the reaction SiH2I2* → SiHI2* + H* on Si-terminated CoSi2(111) / rev-vdW-DF2 (remark: the saddle is mainly another motion than the bond's breaking) / Si-H bond length in the transition state (breaking bond): 1.52 Å / magnitude of the TS imaginary frequency with the slab atoms held fixed: 18 1/cm / net adsorbate charge at the transition state from Bader analysis: -0.03 e / ZPE(TS) − ZPE(reactant state): -0.03 eV